First-principles data

With r2SCAN, we obtain for TaN [P-62m] (ε-phase structure, in shear on (01-10) along [0001], other stresses relaxed) (remark: past the first instability in r2SCAN) a lowest phonon frequency (over a small supercell's wavevectors without the translations, negative if imaginary, at 21% shear strain) of 0.78 THz.

Calculations on nickel [Fm-3m, cubic] (under (001)[110] shear, all other stress components relaxed) with PBEsol yield a lowest phonon frequency (over a small supercell's wavevectors without the translations, negative if imaginary, at 14% shear strain) of 1.87 THz.

With r2SCAN, we obtain for zirconium nitride [Fm-3m, cubic] (under (110)[1-10] shear, all other stress components relaxed) (remark: past the first instability in r2SCAN) a lowest phonon frequency (over a small supercell's wavevectors without the translations, negative if imaginary, at 14% shear strain) of -4.00 THz and a lowest phonon frequency (over a small supercell's wavevectors without the translations, negative if imaginary, at 17.5% shear strain) of -7.21 THz.

With r2SCAN, we obtain for TiSi2 [Fddd] (C54 structure, axes b < a < c, in compression along [100], other stresses relaxed) a lowest phonon frequency (over a small supercell's wavevectors without the translations, negative if imaginary, at 10% compressive strain) of 2.74 THz.

Calculations on AlAs [F-43m] (in compression along [110], other stresses relaxed) with r2SCAN (remark: past the first instability in r2SCAN) yield a lowest phonon frequency (over a small supercell's wavevectors without the translations, negative if imaginary, at 14% compressive strain) of 1.10 THz, a lowest phonon frequency (over a small supercell's wavevectors without the translations, negative if imaginary, at 16% compressive strain) of -1.19 THz and a lowest phonon frequency (over a small supercell's wavevectors without the translations, negative if imaginary, at 18% compressive strain) of -1.50 THz.

With r2SCAN, we obtain for Al [Fm-3m] (under a constant hydrostatic pressure of 8 GPa, in tension along [111], other stresses relaxed, stress and strain counted from the hydrostatic state) (remark: past the first instability in r2SCAN) a lowest phonon frequency (over a small supercell's wavevectors without the translations, negative if imaginary, at 17.5% tensile strain) of -0.48 THz.

With r2SCAN, we obtain for Al3Sc [Pm-3m] (L12 structure, under a constant hydrostatic pressure of 4 GPa, in tension along [111], other stresses relaxed, stress and strain counted from the hydrostatic state) (remark: past the first instability in r2SCAN) a lowest phonon frequency (over a small supercell's wavevectors without the translations, negative if imaginary, at 17.5% tensile strain) of -0.89 THz.